Simulation summary

- hexagonal CaZnSi (calcium zinc silicide) (space group P6_3/mmc): r2SCAN highest phonon energy 44 meV
- InSnSb (space group P3m1): PBEsol+SOC resistivity at 300 K 19.0 μΩ cm
- KLiSO4 (space group P31c), holes: r2SCAN+SOC Seebeck coefficient at 900 K (doping 1e+18 per cm³) 860 μV/K, Seebeck coefficient at 900 K (doping 1e+19 per cm³) 662 μV/K, Seebeck coefficient at 900 K (doping 1e+20 per cm³) 463 μV/K, Seebeck coefficient at 900 K (doping 1e+21 per cm³) 264 μV/K
- rhombohedral Bi2ZnPdO6 (bismuth zinc palladium oxide) (space group R3): r2SCAN largest longitudinal e 3.57 C/m², largest longitudinal d 61.0 pC/N, largest shear d 116 pC/N, size of hydrostatic d 20.7 pC/N, largest longitudinal g 110 mV m/N, largest thickness coupling k2 22.5 %
- rhombohedral HgP2 (mercury phosphide) (space group R3m): r2SCAN and r2SCAN+rVV10 (remark: signs depend on the cell's orientation) ions' part of the Pockels coefficient (r22) 0.68 pm/V, ions' part of the Pockels coefficient (r51) -0.11 pm/V, ions' part of the Pockels coefficient (r33) 0.51 pm/V, ions' part of the Pockels coefficient (r13) -0.11 pm/V
- SiO2 (space group Cc), electrons: HSE06+SOC Seebeck coefficient at 600 K (doping 1e+18 per cm³) -507 μV/K, Seebeck coefficient at 600 K (doping 1e+19 per cm³) -311 μV/K, Seebeck coefficient at 600 K (doping 1e+20 per cm³) -134 μV/K
- D024 TiPd3 (space group P6_3/mmc): r2SCAN vibrational free energy (50 K) 29 meV/atom, vibrational free energy (100 K) 25 meV/atom, vibrational free energy (200 K) 6 meV/atom, vibrational free energy (298 K) -24 meV/atom, vibrational free energy (600 K) -160 meV/atom, vibrational free energy (1000 K) -400 meV/atom
- tetragonal Ca4BiSbO (space group I4mm): r2SCAN+rVV10 (remark: without LO-TO splitting) highest zone-center phonon 339 cm-1
- rhombohedral Ag2NiCr3Se8 (silver nickel chromium selenide) (space group R-3m): r2SCAN highest phonon frequency 283 cm-1, mean phonon frequency 160 cm-1, Debye temperature of the mean phonon frequency 308 K, widest phonon gap 0 cm-1, zero point energy 29.8 meV/atom, isochoric specific heat at 298 K 0.310 J/(g K)
- monoclinic NiPt2Se6 (nickel platinum selenide) (space group C2/m): r2SCAN+rVV10 mean phonon frequency 171 cm-1, Debye temperature of the mean phonon frequency 328 K, widest phonon gap 31 cm-1, zero point energy 31.8 meV/atom, isochoric specific heat at 298 K 0.228 J/(g K)
- hexagonal LiSrP (lithium strontium phosphide) (space group P6_3/mmc): r2SCAN mean longitudinal polar phonon 33 meV
- monoclinic Cs2Tb6N2Te7 (space group C2/m): r2SCAN+rVV10 and r2SCAN electron Frohlich coupling 1.61, electron polaron binding 37 meV, electron polaron mass 0.64 m_e, hole Frohlich coupling 1.42, hole polaron binding 33 meV, hole polaron mass 0.47 m_e
- α-WC, T/K = 600: r2SCAN frequency below which heat is carried (50%) 169 cm-1, frequency below which heat is carried (90%) 230 cm-1
- Ca3Si2P4 (space group P21/c): r2SCAN formation energy -1.04 eV/atom
- PuPO4 monazite: r2SCAN mean phonon frequency (Pu) 101 cm-1, mean phonon frequency (P) 642 cm-1, mean phonon frequency (O) 498 cm-1
- Ag2ZnSnTe3S (space group Cm): r2SCAN+SOC (remark: The undoped crystal's own electrons and holes change the coefficient by 10 μV/K or more up to 10¹⁹ per cm³ at 300 K, up to 10²⁰ at 600 K and up to 10²⁰ at 900 K, and the second set's often at heavier doping and lower temperature too. Those values, of which some even have their sign reversed, hang on the gap, and on giving electrons and holes the same relaxation time. r2SCAN usually makes a gap too narrow. HSE06 gives these bands a gap of 0.39 eV) undoped carriers of each sign (300 K) 1.3e+18 per cm³, undoped carriers of each sign (600 K) 1e+19 per cm³, undoped carriers of each sign (900 K) 3.4e+19 per cm³
- rhombohedral SrZn(CO3)2 (space group R-3), conduction electrons: r2SCAN+SOC highest power factor over relaxation time (300 K) 4.6 ×10¹⁰ W/(m K² s), highest power factor over relaxation time (600 K) 13 ×10¹⁰ W/(m K² s), highest power factor over relaxation time (900 K) 22 ×10¹⁰ W/(m K² s)
- monoclinic Sr11Mg2Si10 (strontium magnesium silicide) (space group C2/m), Si(2p) photoemission peak, reference: silicon, in space group 227: r2SCAN binding energy from the Fermi level 98.33 eV, binding energy shift -0.46 eV, initial state part of the shift -0.06 eV, screening part of the shift -0.40 eV
- Mg2GeO4 (space group Imma), at 300 K: r2SCAN frequency below which heat is carried in 100 nm grains (50%) 119 cm-1, frequency below which heat is carried in 100 nm grains (90%) 321 cm-1
- PbGaO(BO3) (space group Pnma), at 600 K: r2SCAN frequency below which heat is carried (50%) 45 cm-1, frequency below which heat is carried (90%) 263 cm-1
- CaTi(BO3)2 (space group R-3): r2SCAN rms displacement along one axis at 0 K (Ca) 0.049 Å, rms displacement along one axis at 0 K (Ti) 0.039 Å, rms displacement along one axis at 0 K (B) 0.052 Å, rms displacement along one axis at 0 K (O) 0.056 Å
- tetragonal CdP2 (cadmium phosphide) (space group I4_122), positive charge carriers (holes): HSE06+SOC highest power factor over relaxation time (300 K) 7.6 ×10¹⁰ W/(m K² s), highest power factor over relaxation time (600 K) 22 ×10¹⁰ W/(m K² s), highest power factor over relaxation time (900 K) 38 ×10¹⁰ W/(m K² s)
- Be2SnSiP4 (space group I-4), electrons: r2SCAN+SOC highest power factor over relaxation time (with a coefficient of at least 100 microvolt per K, 300 K) 2.6 ×10¹⁰ W/(m K² s), highest power factor over relaxation time (with a coefficient of at least 100 microvolt per K, 600 K) 25 ×10¹⁰ W/(m K² s)
- Ba3Sb2P (space group P-62m), at 300 K: r2SCAN+rVV10 median free path (heat carriers) 28 nm, median speed (heat carriers) 1.7 km/s, median lifetime (heat carriers) 15 ps
- monoclinic Bi10Mo3O24 (bismuth molybdenum oxide) (space group C2): r2SCAN largest shear thickness coupling k2 0.8 %, largest clamped film e31f 0.43 C/m², largest harvesting figure 0.6 GPa
- orthorhombic CaZrO3 (calcium zirconium oxide) (space group Cmcm), positive charge carriers (holes): r2SCAN+SOC Seebeck coefficient at 900 K (doping 1e+18 per cm³) 882 μV/K, Seebeck coefficient at 900 K (doping 1e+19 per cm³) 684 μV/K, Seebeck coefficient at 900 K (doping 1e+20 per cm³) 486 μV/K, Seebeck coefficient at 900 K (doping 1e+21 per cm³) 290 μV/K
- cubic Ba-Zn compound BaZn (space group Pm-3m): r2SCAN nearest neighbours (Ba–Zn) 3.53 Å
- rhombohedral CaBi2FeO6 (calcium bismuth iron oxide) (space group R3): r2SCAN+U mean on site force constant (Ca) 153 N/m, mean on site force constant (Bi) 192 N/m, mean on site force constant (Fe) 206 N/m, mean on site force constant (O) 126 N/m
- tetragonal Sr3Fe2O4Cl2 (space group I4/mmm): r2SCAN+U vibrational free energy (50 K) 43 meV/atom, vibrational free energy (100 K) 40 meV/atom, vibrational free energy (200 K) 26 meV/atom, vibrational free energy (298 K) 2 meV/atom, vibrational free energy (600 K) -113 meV/atom, vibrational free energy (1000 K) -324 meV/atom
- HfNiP (space group Pnma): r2SCAN formation energy -1.11 eV/atom
- tetragonal HfTe4 (hafnium telluride) (space group P4/mcc): r2SCAN resistivity rise at 300 K 0.34 % per K, resistivity at 77 K 17 μΩ cm, resistivity of 8nm wire along best of three axes at 300 K 170 μΩ cm, current weighted mean free path at 300 K 12 nm, Drude lifetime at 300 K 21 fs, electronic thermal conductivity by Wiedemann Franz at 300 K 9.3 W/(m K)
- triclinic Ba3P4O13 (space group P-1): r2SCAN electronic permittivity 2.66, ionic permittivity 8.23, refractive index 1.63, birefringence 0.022, reflectance below the gap 0.058, electronic polarisability 25.9 Å³ per formula unit